Simulation summary

## LiAg2LaCl6 (space group R3)
r2SCAN+rVV10 results
Ag 4d PDOS per atom integrated over occupied states: 9.9
normalized first moment of the occupied Ag 4d projected density of states about the VBM: -1.77 eV
La 5d PDOS per atom integrated over occupied states: 1.5
La 4f PDOS per atom integrated over occupied states: 0.2
normalized first moment of the occupied La 4f projected density of states about the VBM: -2.09 eV
Cl 3p PDOS per atom integrated over occupied states: 5.5

## trigonal vanadium chromium gallium nitride VCrGaN (space group P3̄m1, No. 164)
r2SCAN results
Ga 4p PDOS per atom integrated over occupied states: 2.3
occupied Ga 4p band centre relative to EF: -3.75 eV
N 2p PDOS per atom integrated over occupied states: 4.1
occupied N 2p band centre relative to EF: -6.12 eV

## hexagonal holmium rhodium germanide HoRh₆Ge₄ (space group P6̄m2, No. 187)
r2SCAN results
Ho 5d PDOS per atom integrated over occupied states: 2.0
occupied Ho 5d band centre relative to EF: -3.00 eV
Rh 4d PDOS per atom integrated over occupied states: 8.4
occupied Rh 4d band centre relative to EF: -2.70 eV
Ge 4s PDOS per atom integrated over occupied states: 1.3
occupied Ge 4s band centre relative to EF: -9.52 eV

## tetragonal ordered Sr₀.₅Ca₀.₅ZnF₄ (space group I4̄, No. 82)
r2SCAN results
Zn 3d PDOS per atom integrated over occupied states: 9.9
normalized first moment of the occupied Zn 3d projected density of states about the VBM: -2.50 eV
F 2p PDOS per atom integrated over occupied states: 5.8
normalized first moment of the occupied F 2p projected density of states about the VBM: -1.79 eV

## monoclinic rubidium potassium neptunium oxide Rb₃K₂NpO₆ (space group C2/m, No. 12)
r2SCAN results
Rb 4p PDOS per atom integrated over occupied states: 5.9
normalized first moment of the occupied Rb 4p projected density of states about the VBM: -10.03 eV
K 3p PDOS per atom integrated over occupied states: 6.0
normalized first moment of the occupied K 3p projected density of states about the VBM: -11.97 eV
Np 6d PDOS per atom integrated over occupied states: 1.8
normalized first moment of the occupied Np 6d projected density of states about the VBM: -2.51 eV

## Gd(OH)2Br (space group P21/m)
r2SCAN+rVV10 results
Gd 5d PDOS per atom integrated over occupied states: 1.2
normalized first moment of the occupied Gd 5d projected density of states about the VBM: -3.19 eV
Gd 4f PDOS per atom integrated over occupied states: 7.1
normalized first moment of the occupied Gd 4f projected density of states about the VBM: -3.24 eV
O 2p PDOS per atom integrated over occupied states: 4.9
normalized first moment of the occupied O 2p projected density of states about the VBM: -3.37 eV

## orthorhombic AlGa₂IrSc₃Ge₂ (space group Amm2, No. 38)
r2SCAN results
Ge 4p PDOS per atom integrated over occupied states: 3.2
occupied Ge 4p band centre relative to EF: -3.55 eV

## rhombohedral AmRa₂SbO₆ (space group R3̄m, No. 166)
r2SCAN results
Sb 5p PDOS per atom integrated over occupied states: 1.1
normalized first moment of the occupied Sb 5p projected density of states about the VBM: -6.17 eV
O 2p PDOS per atom integrated over occupied states: 5.1
normalized first moment of the occupied O 2p projected density of states about the VBM: -3.89 eV

## monoclinic InTeO₃F (space group P2₁/c, No. 14)
r2SCAN+rVV10 results
Te 5p PDOS per atom integrated over occupied states: 1.8
normalized first moment of the occupied Te 5p projected density of states about the VBM: -4.08 eV
O 2p PDOS per atom integrated over occupied states: 4.9
normalized first moment of the occupied O 2p projected density of states about the VBM: -2.54 eV
F 2p PDOS per atom integrated over occupied states: 5.6
normalized first moment of the occupied F 2p projected density of states about the VBM: -3.43 eV

## BaCoRhAs2 (space group I-4m2)
r2SCAN results
As 4s PDOS per atom integrated over occupied states: 1.7
occupied As 4s band centre relative to EF: -11.74 eV
As 4p PDOS per atom integrated over occupied states: 4.0
occupied As 4p band centre relative to EF: -3.90 eV

## monazite-type BiPO4 (space group P21/c)
r2SCAN results
Bi 6s PDOS per atom integrated over occupied states: 1.9
normalized first moment of the occupied Bi 6s projected density of states about the VBM: -7.85 eV
Bi 6p PDOS per atom integrated over occupied states: 1.2
normalized first moment of the occupied Bi 6p projected density of states about the VBM: -4.34 eV
P 3p PDOS per atom integrated over occupied states: 1.0
normalized first moment of the occupied P 3p projected density of states about the VBM: -5.01 eV

## (NH4)2SnF6 (space group P-3m1)
r2SCAN+rVV10 results
N 2p PDOS per atom integrated over occupied states: 4.2
normalized first moment of the occupied N 2p projected density of states about the VBM: -5.08 eV
H 1s PDOS per atom integrated over occupied states: 0.4
normalized first moment of the occupied H 1s projected density of states about the VBM: -5.14 eV
Sn 5s PDOS per atom integrated over occupied states: 0.5
normalized first moment of the occupied Sn 5s projected density of states about the VBM: -4.80 eV

## WRh6Zn5 (space group Cmmm)
r2SCAN results
W 5d PDOS per atom integrated over occupied states: 4.7
occupied W 5d band centre relative to EF: -3.97 eV
Rh 4d PDOS per atom integrated over occupied states: 8.6
occupied Rh 4d band centre relative to EF: -2.59 eV
Zn 3d PDOS per atom integrated over occupied states: 10
occupied Zn 3d band centre relative to EF: -7.02 eV

## triclinic Tc₃Se₄F (space group P1̄, No. 2)
r2SCAN+rVV10 results
Tc 4d PDOS per atom integrated over occupied states: 5.7
normalized first moment of the occupied Tc 4d projected density of states about the VBM: -3.14 eV
Se 4p PDOS per atom integrated over occupied states: 4.2
normalized first moment of the occupied Se 4p projected density of states about the VBM: -3.15 eV
F 2p PDOS per atom integrated over occupied states: 5.6
normalized first moment of the occupied F 2p projected density of states about the VBM: -4.09 eV

## rhombohedral CaLa₂Pt intermetallic (space group R3m, No. 160)
r2SCAN results
La 5d PDOS per atom integrated over occupied states: 2.2
occupied La 5d band centre relative to EF: -1.92 eV
La 4f PDOS per atom integrated over occupied states: 0.2
occupied La 4f band centre relative to EF: -2.42 eV
Pt 5d PDOS per atom integrated over occupied states: 8.8
occupied Pt 5d band centre relative to EF: -4.01 eV

## MgPtZn (space group Amm2)
r2SCAN results
Pt 5d PDOS per atom integrated over occupied states: 9.4
occupied Pt 5d band centre relative to EF: -3.39 eV
Zn 3d PDOS per atom integrated over occupied states: 10
occupied Zn 3d band centre relative to EF: -7.57 eV

## Hf4AlGeN2 (space group P-6m2)
r2SCAN results
Ge 4p PDOS per atom integrated over occupied states: 2.8
occupied Ge 4p band centre relative to EF: -3.61 eV
N 2p PDOS per atom integrated over occupied states: 4.0
occupied N 2p band centre relative to EF: -5.98 eV

## tetragonal Ti₂Y₂O₅S₂ (space group I4/mmm, No. 139)
r2SCAN results
S 3p PDOS per atom integrated over occupied states: 4.8
normalized first moment of the occupied S 3p projected density of states about the VBM: -1.73 eV

## monoclinic potassium tin iodide KSn₂I₆ (space group C2/m, No. 12)
r2SCAN+rVV10 results
K 3p PDOS per atom integrated over occupied states: 6.0
occupied K 3p band centre relative to EF: -13.68 eV
Sn 5s PDOS per atom integrated over occupied states: 1.7
occupied Sn 5s band centre relative to EF: -6.20 eV
Sn 5p PDOS per atom integrated over occupied states: 1.9
I 5p PDOS per atom integrated over occupied states: 5.3

## tetragonal Rh₂IrAl₃ intermetallic (space group P4/mmm, No. 123)
r2SCAN results
Rh 4d PDOS per atom integrated over occupied states: 8.5
occupied Rh 4d band centre relative to EF: -3.66 eV
Ir 5d PDOS per atom integrated over occupied states: 8.2
occupied Ir 5d band centre relative to EF: -4.05 eV
Al 3p PDOS per atom integrated over occupied states: 2.1
occupied Al 3p band centre relative to EF: -5.16 eV

## orthorhombic ScRu₃Ga₂ intermetallic (space group Cmmm, No. 65)
r2SCAN results
Ga 4p PDOS per atom integrated over occupied states: 2.1
occupied Ga 4p band centre relative to EF: -3.34 eV

## tetragonal Rb₂Cs₂OI₂ (space group I4/mmm, No. 139)
r2SCAN+rVV10 results
I 5p PDOS per atom integrated over occupied states: 5.7
normalized first moment of the occupied I 5p projected density of states about the VBM: -3.36 eV

## C4H2ClF6N3O (space group P-1)
r2SCAN+rVV10 results
C 2p PDOS per atom integrated over occupied states: 1.7
normalized first moment of the occupied C 2p projected density of states about the VBM: -7.06 eV
H 1s PDOS per atom integrated over occupied states: 0.4
normalized first moment of the occupied H 1s projected density of states about the VBM: -7.80 eV
O 2p PDOS per atom integrated over occupied states: 4.5
normalized first moment of the occupied O 2p projected density of states about the VBM: -4.67 eV

## HfZrPd2Sn2 (space group Pm)
r2SCAN results
Hf 5d PDOS per atom integrated over occupied states: 2.9
normalized first moment of the occupied Hf 5d projected density of states about the VBM: -2.27 eV
Zr 4d PDOS per atom integrated over occupied states: 2.9
normalized first moment of the occupied Zr 4d projected density of states about the VBM: -2.12 eV
Pd 4d PDOS per atom integrated over occupied states: 9.1
normalized first moment of the occupied Pd 4d projected density of states about the VBM: -4.03 eV